Simulation summary

r2SCAN meta-GGA gives B2LaRh3 (space group P6/mmm) a net magnetic moment of 0.00 μB per atom. HSE06 hybrid DFT gives CaMn2SnO6 (space group R3) a net magnetic moment of 0.00 μB per atom.